HSE06+D3 predicts that Ag2MgSiS4 (#82) has a total magnetic moment per atom of 0.00 μB per atom.

r2SCAN+rVV10, from the optical spectrum predicts that MgSc2S3 (#71) has a plasma frequency of the Drude term of 4.44 eV.

HSE predicts that Be5PdTe6 (#131) has a calculated band gap of 1.33 eV.

Boltzmann equation in r2SCAN gives wurtzite-stannite Cu2CdSiS4 a wave-like tunneling fraction of the lattice thermal conductivity at 300 K from the Boltzmann transport equation with r2SCAN of 3.47 %, an anisotropy factor κ_lat(max)/κ_lat(min) at T = 300 K from the BTE with the r2SCAN meta-GGA of 1.32, a worst-direction phonon thermal conductivity k_ph at 300 K (Boltzmann transport, r2SCAN) of 3.22 W/(m·K), a ⟨Γ/ω⟩ (phonon BTE, r2SCAN, 300 K) of 2.98 % and an avg. lattice thermal conductivity (LTC) at 300 K with the r2SCAN meta-GGA of 3.9 W/(m·K).